DFT (r2SCAN) gives Ag<sub>2</sub>PdBr<sub>4</sub> [P4/mmm, #123] a volume of 26.4 Å³/atom.
DFT (PBE) gives MgLa<sub>4</sub>HgSe<sub>8</sub> [I-4, #82] a volume of 26.7 Å³/atom.